| formula | symmetry | case | theory | remark | equilibrium activation energy of diffusion by Rh vacancies, from its most stable site (Rh-rich) [eV] | equilibrium activation energy of diffusion by Rh vacancies, from its most stable site (Al-rich) [eV] |
|---|---|---|---|---|---|---|
| RhAl | Pm-3m | dissolved Cd, rich limits set by the pure elements or spontaneous vacancies, ignoring other compounds | optB86b-vdW on r2SCAN geometries | the same calculation in r2SCAN missed its lab check; may not be converged with the cell's size; this route is in doubt | 8.47 | 3.27 |